Simulation summary

At the r2SCAN+rVV10 level, a single Ta adatom on Ir(111) under 1.5% of biaxial tension shows a d_min(adatom–Ir) at the lowest-energy adsorption site of 2.39 Å, an adatom height at the lowest-energy site, relative to the outermost atom of the clean surface of 1.75 Å, a Bader charge in the most favourable adsorption site of 1.24 e, a magnitude of the Hirshfeld atomic spin population N↑ − N↓ of the adatom at the minimum-energy site of 0.00 Bohr magnetons and a hcp versus fcc hollow energy difference, hcp minus fcc of -0.317 eV.